Formula, System, Theory, Remark, Momentum-transfer cross section (at 100 eV) [Å²], Momentum-transfer cross section (at 300 eV) [Å²], Momentum-transfer cross section (at 1000 eV) [Å²], Momentum-transfer cross section (at 3000 eV) [Å²]
an isolated pair of neutral Cl and Co atoms, "lowest electronic state found, classical scattering by the repulsive part of the potential, by centre-of-mass energy", scalar-relativistic Hartree-Fock, not checked against measurements, 3.07, 1.79, 0.937, 0.442